DFT results

formula	symmetry	case	functional	remark	result
γ-InSe	R3m	Mn in an interstitial position	HSE	a lower state may be missing; a further charge may be stable; this method missed its lab check	highest stable charge 2 e; lowest stable charge 0.00 e
zincblende CdS	-	Ir incorporated on the Cd sublattice	HSE	a charge may not be stable	highest stable charge 3 e